Calculated properties

PBEsol predicts that the Mn-Pt-Pd compound Mn$_2$PtPd (Pmmm, #47) has a net magnetic moment μ of 0.00 μB/atom.
MACE-MPA-0 (machine-learned potential) gives hafnium zirconium niobium oxide (Hf$_2$ZrNbO$_8$) (P$\bar{4}$m2, #115) a lowest optical phonon frequency at Γ (imaginary shown as negative) of -36.23 1/cm.
PBEsol predicts that zirconium tungsten molybdenum nitride (ZrWMo$_4$N$_6$) (P3m1, #156) (-1.5% [1$\bar{1}$00] uniaxial strain) has a DOS within ~0.4 eV of E$_F$ of 0.414 states/eV per atom, an E$_{strain}$ of 3.587 meV per atom and a uniaxial stress (tension positive) of -7.387 GPa.
PBEsol predicts that L10 AgAu (+2% uniaxial deformation along [100], cell otherwise fixed) has a DOS within ~0.2 eV of E$_F$ of 0.279 states/eV per atom, a mean Fermi velocity ⟨v$_F$⟩ of 12.45 10⁵ m/s, an E$_{strain}$ of 3.435 meV per atom and a uniaxial stress (tension positive) of 3.346 GPa.